DFT results

MgS₂ [Pa3̄, No. 205], metal: Li, start: crystal | r²SCAN | cathodic limit vs. Li 2.27 V | Li capacity of the first reduction step 606 mAh/g
Li₉Sm₃Tl₄ [C2, No. 5], metal: Li | r²SCAN | cathodic limit vs. Li 0.10 V | Li capacity of the first reduction step 27 mAh/g | oxidation potential vs. Li metal 0.16 V | first-step Li extraction capacity 60 mAh/g
antifluorite Li2Se [Fm-3m], metal: Li | r²SCAN | cathodic limit vs. Li 0.00 V | Li capacity of the first reduction step 0 mAh/g | oxidation potential vs. Li metal 2.14 V | first-step Li extraction capacity 577 mAh/g
MnF₃ [C222₁, No. 20], metal: Li | r2SCAN+U | cathodic limit vs. Li 4.36 V | Li capacity of the first reduction step 80 mAh/g
LiCuGe [Cmcm, No. 63], metal: Li | r²SCAN | cathodic limit vs. Li 0.59 V | Li capacity of the first reduction step 187 mAh/g | oxidation potential vs. Li metal 0.72 V | first-step Li extraction capacity 187 mAh/g
natisite-type Li₂TiSiO₅, metal: Li | r²SCAN | cathodic limit vs. Li 1.47 V | Li capacity of the first reduction step 79 mAh/g | oxidation potential vs. Li metal 3.74 V | first-step Li extraction capacity 316 mAh/g
Ti₃NH₄ [R3̄m, No. 166], metal: Li | r²SCAN | cathodic limit vs. Li 0.46 V | Li capacity of the first reduction step 166 mAh/g